intermetallic Ta$_2$Cr (I4/mmm); HSEsol+SOC; average DOS within approximately ±0.2 eV of the Fermi level 0.733 states/eV per atom; average Fermi velocity 4.789 10⁵ m/s